DFT results

a shorted capacitor of polar (Pca21) Hf0.5Zr0.5O2 (001) between Mo(110) electrodes, 8 cation planes thick, ordered alloy, bcc Mo strained to fit the film, abrupt single-domain model, polarization counted from cubic fluorite, with 1/2 O added for each outermost cation at its top interface, polarized toward the top interface, at the interface that the polarization points away from; r²SCAN+rVV10 (remark: not checked against measurements); surface density of contacts between the film's O and the electrode's Mo: 18.9 per nm²; shortest contact distance between film O and electrode Mo atoms: 2.07 Å; average length of interfacial contacts between O atoms of the film and Mo atoms of the electrode: 2.19 Å; surface density of contacts between the film's Hf and the electrode's Mo: 12.6 per nm²; shortest contact distance between film Hf and electrode Mo atoms: 2.95 Å; average length of interfacial contacts between Hf atoms of the film and Mo atoms of the electrode: 3.41 Å